DFT results

- Mo(NH)Cl* dissociation to MoCl* + NH* on β-Mo2N(001) (Mo/N termination): harmonic transition-state theory on r2SCAN+rVV10//rev-vdW-DF2 (remark: the same calculation in rev-vdW-DF2 missed its lab check on barriers) base-10 logarithm of the forward reaction rate constant in s⁻¹ at 200 °C -1.1, base-10 logarithm of the forward reaction rate constant in s⁻¹ at 300 °C 1.5, base-10 logarithm of the forward reaction rate constant in s⁻¹ at 400 °C 3.3, log10 of the reverse rate coefficient in s⁻¹ per surface site at 300 °C, for unit coverages of the reacting species 6.7
- Ge in place of one Mo atom 1.2 Å below the Si-terminated hexagonal MoSi2(10-11) surface, Ge relaxes off the site: rev-vdW-DF2 Ge height above the topmost atoms of the clean surface -0.20 Å, off-site relaxation distance of germanium 1.27 Å, Ge–Si nearest-neighbour distance 2.59 Å, Ge–Mo nearest-neighbour distance 2.80 Å, QTAIM charge of Ge 0.02 e, max. host atom displacement 0.42 Å